Ga7AlAs8 (F-43m), Zn on Ga's site, an ordered alloy, on the 24g site with 4 As neighbours at a mean 2.46 Å by DD-RSH-CAM (remark: this method missed its lab check) -> upper limit of the stable charge-state range 0.00 e, lowest charge state that is stable -1 e